Simulation summary

PBEsol on HSE06 geometries predicts that the H(i)-O(i) associate in 4H-silicon carbide (P6_3mc) (polytype: 4H, defect charge: 0, total spin: 1/2, approx. defect point group: C1) (remark: this charge is never the stable one) has a net spin on all the C atoms of 0.31 electrons, a net spin on all the H atoms of 0.01 electrons, a net spin on all the O atoms of 0.01 electrons and a net spin on all the Si atoms of 0.67 electrons.
PBEsol on HSE06 geometries gives the C(Si)-V(O) associate in alpha-quartz silica (+1 charge state, S = 1/2, symmetry close to C1) (remark: this charge is never the stable one) a net spin on all the C atoms of 0.02 electrons, a net spin on all the O atoms of 0.28 electrons and a net spin on all the Si atoms of 0.69 electrons.